{"formula": "Cs4H4Se3SO16", "sg": "#1", "xc": "SevenNet-0 (machine-learned potential)", "Hill shear modulus [GPa]": 5.15, "Hill Young's modulus EH [GPa]": 13.41, "Γ-point frequency of the computational cell's topmost phonon branch [cm⁻¹]": 2698, "CsHSO4–CsHSeO4 mixing energy (P21/c endmembers as reference) [meV atom⁻¹]": 1.396, "Poisson's ratio νH in the Hill approximation": 0.302, "speed of sound (longitudinal, polycrystalline) [km s⁻¹]": 2.335}
{"formula": "Mg2LaTaO6", "sg": "#148", "xc": "MACE-MPA-0+D3(BJ) (machine-learned potential)", "Hill shear modulus [GPa]": 77.04, "Hill Young's modulus EH [GPa]": 197.6, "elastic stiffness c11 [GPa]": 272.1, "elastic stiffness c12 [GPa]": 115.0, "elastic stiffness c13 [GPa]": 85.12, "elastic stiffness c33 [GPa]": 250.7}